Calculated properties

ZrCuSiAs [P4/nmm] by r2SCAN => enthalpy of formation -0.68 eV per atom
GeRuO4 [I4_1md] by r2SCAN => enthalpy of formation -1.50 eV per atom
Ca7YIr2 [Fd-3m] by PBE => enthalpy of formation -0.13 eV per atom
KCu2F5 [C2/c] by r2SCAN => enthalpy of formation -2.15 eV per atom
CeIrSi [Pnma] by r2SCAN => enthalpy of formation -0.99 eV per atom
U2O3(PO4)2 [I4/mmm] by r2SCAN => enthalpy of formation -2.84 eV per atom; vs measured: U2O3(PO4)2 (phase not stated): formation enthalpy = -4232.6 kJ/mol (298 K)
CsCuMnF6 [C2/c] by r²SCAN+U => enthalpy of formation -2.60 eV per atom
Ni5PdSbTe2 [I4mm] by r2SCAN => enthalpy of formation -0.18 eV per atom
Rb2LiAlSb2 [Ibam] by PBE => enthalpy of formation -0.51 eV per atom
GdHfN2 [R-3m] by PBE => enthalpy of formation -1.69 eV per atom
K2Sr(O2)2 [Ibam] by r2SCAN => enthalpy of formation -1.58 eV per atom
sodium lanthanum disulfide (NaLaS2) [P6_3/mmc] by r²SCAN+rVV10 => enthalpy of formation -2.10 eV per atom